Computed values

r²SCAN on HSE06 geometries gives Os incorporated on the Zr sublattice in baddeleyite (ZrO2) (charge 0, spin 1, about C1 symmetry, nucleus: Zr with 7 O at 2.05 to 2.26 Å, 3.19 Å from the atom with the most spin) (remark: not checked against measurements) a ⁹¹Zr nuclear quadrupole coupling constant (NQCC) of -21.6 MHz.

r²SCAN on HSE06 geometries predicts that La incorporated on the Hf sublattice in HfZrO4 (#7) (polar orthorhombic phase, Hf and Zr in alternate (001) planes, charge +2, spin 3/2, about C1 symmetry, nucleus: Zr with 7 O at 2.03 to 2.28 Å, 8.26 Å from the atom with the most spin) (remark: a lower, rearranged state exists; the defect's images may have set the spin's place) has a ⁹¹Zr nuclear quadrupole coupling constant (NQCC) of 22.6 MHz and a net spin within the atom's Voronoi cell of 0.007 electrons.